Computed values

Within r²SCAN, NbWAl6 in #65 is found to have a density of 5.973 g/cm³, a mean distance to the nearest neighbour of 2.689 Å, a lattice constant a of 5.383 Å, a lattice constant b of 8.409 Å, a lattice constant c of 5.388 Å and a mean distance from the W site to its 12 nearest neighbours of 2.787 Å.
Within PBE+D3(BJ), WMoS2Se2 in #187 (under biaxial strain of +1% in the (0001) plane) (remark: without LO-TO splitting) is found to have a highest zone-center phonon of 450 cm-1.
GaAl2B2As5 in Imm2 (-2% uniaxial strain along [100]) was studied in GGA-PBEsol, where its calculated smallest direct gap equals 0.229 eV.
ScNbO4 in Cmmm was studied in GGA-PBE, where its transverse speed of sound in a polycrystal equals 4.425 km/s and its elastic Debye temperature equals 639.4 K.
Within PBEsol0, Sc2Ge2S5 in #164 is found to have a calculated smallest direct gap of 1.997 eV.
Ta2NbWC4 in #187 (under biaxial strain of -3% in the (0001) plane) was studied in GGA-PBE, where its volume equals 10.7 Å³/atom.
Within LDA, PdNiGe2 in Pmn21 is found to have a density of states within about 0.2 eV of the Fermi level of 0.310 states/eV per atom.
Within PET-MAD-S 1.6+D3(BJ) (machine-learned potential), Li2CuSb in #216 (under biaxial strain of +2% in the (001) plane) is found to have a volume of 15.2 Å³/atom.